Calculated properties

| formula | system | functional | remark | decadic logarithm of the rate coefficient in s⁻¹ for reaction out of the adsorbed state at 400 °C |
|---|---|---|---|---|
| OH-terminated amorphous SiO2 (4.1 OH nm⁻²) | reaction O-[C8H11O2Si]* + MoO2Cl2 → O-MoOCl2(O[C8H11O2Si])* at a full inhibitor layer of trimethoxy(phenyl)silane (bound by SiPh(OMe)3 + H* → SiC8H11O2* + CH4O; 2.1 per nm²), less one molecule per cell,, 1.45 nm² cell, gas at 10 Pa | transition-state theory on rev-vdW-DF2//r2SCAN+rVV10 | not checked against measurements; one patch of a glass that a learned potential made; the reference layer relaxed to a lower form; the slab has a lower form; with estimated vibrations | -0.7 |